Relaxed structures from a DFT study of these cases:
- Pd in place of one Ir atom 0.3 Å below the Al/Ir-terminated IrAl(110) surface
- Pd in place of one Ir atom 2.3 Å below the Al/Ir-terminated IrAl(110) surface
- Pd in place of one Ir atom 4.4 Å below the Al/Ir-terminated IrAl(110) surface

They can include metastable forms, forms that only their symmetry keeps from distorting, and reference structures, such as a clean host or a free molecule. Many lattices were held, and may come from another functional. Learned potentials proposed many of the starting structures, and made any amorphous part.

A slab (24 Al, 23 Ir and 1 Pd atoms), relaxed in rev-vdW-DF2 with the first 16 atoms held:
48
Lattice="7.3646 0 0 -2.4549 6.9434 0 0 0 24.1" pbc="T T F"
Al 3.682 0 5.5
Ir 6.137 0.868 5.5
Al 1.227 1.736 5.5
Ir 3.682 2.604 5.5
Al -1.227 3.472 5.5
Ir 1.227 4.34 5.5
Al 3.682 5.207 5.5
Ir -1.227 6.075 5.5
Al 0 0 7.626
Ir 2.455 0.868 7.626
Al 4.91 1.736 7.626
Ir 0 2.604 7.626
Al 2.455 3.472 7.626
Ir 4.91 4.34 7.626
Al 0 5.207 7.626
Ir 2.455 6.075 7.626
Al 3.682 -0.001 9.736
Al 1.227 1.735 9.736
Al -1.228 3.471 9.739
Al 3.682 5.207 9.739
Ir 6.137 0.867 9.751
Ir 3.684 2.607 9.753
Ir 1.227 4.339 9.751
Ir -1.231 6.071 9.753
Ir 2.455 0.867 11.854
Al 4.908 1.737 11.892
Ir 0.003 2.601 11.856
Al 2.457 3.47 11.892
Ir 4.909 4.339 11.865
Al -0.002 5.208 11.892
Ir 2.452 6.077 11.856
Al -2.453 6.941 11.892
Ir 6.138 0.868 13.945
Ir 1.228 4.339 13.945
Al 1.224 1.738 14.034
Ir 3.693 2.618 13.965
Al -1.225 3.47 14.036
Al 3.681 5.209 14.036
Ir -1.237 6.062 13.965
Al 1.231 6.941 14.035
Ir 2.455 0.867 16.02
Ir -0.027 2.622 16.034
Ir 2.482 6.056 16.034
Pd 4.91 4.339 16.093
Al -0.007 0.042 16.284
Al 4.916 1.692 16.283
Al 2.412 3.463 16.284
Al 0.043 5.215 16.283

A slab (24 Al, 23 Ir and 1 Pd atoms), relaxed in rev-vdW-DF2 with the first 16 atoms held:
48
Lattice="7.3646 0 0 -2.4549 6.9434 0 0 0 24.1" pbc="T T F"
Al 3.682 0 5.5
Ir 6.137 0.868 5.5
Al 1.227 1.736 5.5
Ir 3.682 2.604 5.5
Al -1.227 3.472 5.5
Ir 1.227 4.34 5.5
Al 3.682 5.207 5.5
Ir -1.227 6.075 5.5
Al 0 0 7.626
Ir 2.455 0.868 7.626
Al 4.91 1.736 7.626
Ir 0 2.604 7.626
Al 2.455 3.472 7.626
Ir 4.91 4.34 7.626
Al 0 5.207 7.626
Ir 2.455 6.075 7.626
Al 1.227 1.734 9.74
Al -1.228 3.473 9.74
Al 3.684 5.208 9.74
Ir -1.227 6.075 9.743
Al 1.226 6.942 9.74
Ir 6.139 0.866 9.753
Ir 3.682 2.604 9.759
Ir 1.225 4.341 9.753
Al 7.361 0.002 11.892
Ir 2.456 0.869 11.869
Al 4.913 1.734 11.882
Ir 0 2.604 11.866
Al 2.452 3.474 11.882
Ir 4.909 4.339 11.87
Al 0.003 5.205 11.892
Ir 2.455 6.075 11.866
Ir -1.227 6.076 13.943
Ir 6.118 0.881 13.952
Pd 3.683 2.604 13.973
Ir 1.247 4.326 13.951
Al 1.213 1.724 14.052
Al -1.213 3.484 14.053
Al 3.689 5.226 14.053
Al 1.221 6.926 14.052
Ir 2.454 0.866 16.042
Ir 0 2.603 16.043
Ir 4.912 4.343 16.043
Ir 2.454 6.075 16.043
Al -0.005 5.211 16.299
Al -2.45 6.94 16.299
Al 4.921 1.728 16.366
Al 2.444 3.479 16.366

A slab (24 Al, 23 Ir and 1 Pd atoms), relaxed in rev-vdW-DF2 with the first 16 atoms held:
48
Lattice="7.3646 0 0 -2.4549 6.9434 0 0 0 24.1" pbc="T T F"
Al 3.682 0 5.5
Ir 6.137 0.868 5.5
Al 1.227 1.736 5.5
Ir 3.682 2.604 5.5
Al -1.227 3.472 5.5
Ir 1.227 4.34 5.5
Al 3.682 5.207 5.5
Ir -1.227 6.075 5.5
Al 0 0 7.626
Ir 2.455 0.868 7.626
Al 4.91 1.736 7.626
Ir 0 2.604 7.626
Al 2.455 3.472 7.626
Ir 4.91 4.34 7.626
Al 0 5.207 7.626
Ir 2.455 6.075 7.626
Al 1.222 1.742 9.729
Al -1.226 3.474 9.741
Al 3.684 5.209 9.741
Al 1.236 6.94 9.729
Ir 6.139 0.87 9.763
Ir 3.684 2.605 9.763
Ir 1.229 4.342 9.763
Ir -1.225 6.078 9.762
Pd 2.459 0.872 11.869
Al 4.928 1.75 11.901
Ir 0.017 2.599 11.866
Al 2.463 3.492 11.901
Ir 4.914 4.344 11.866
Al 0 5.195 11.901
Ir 2.447 6.089 11.866
Al 4.9 6.938 11.901
Ir 6.145 0.876 13.952
Ir 3.691 2.613 13.951
Ir 1.235 4.348 13.952
Ir -1.221 6.082 13.951
Al 3.701 -0.001 14.069
Al 1.223 1.752 14.069
Al -1.226 3.483 14.068
Al 3.695 5.211 14.068
Ir 2.465 0.879 16.038
Ir 0.008 2.618 16.055
Ir 4.919 4.35 16.072
Ir 2.469 6.085 16.055
Al 0.01 0.01 16.311
Al 4.92 1.748 16.312
Al 2.466 3.483 16.312
Al 0.009 5.219 16.311
